Calculated properties

Crystal  Theory  Longitudinal sound velocity [km/s]  Transverse acoustic velocity [km/s]  Debye temperature (Θ$_{D}$) [K]
haydeeite (Cl$_{2}$Cu$_{3}$H$_{6}$MgO$_{6}$)  revPBE  4.55  2.58  368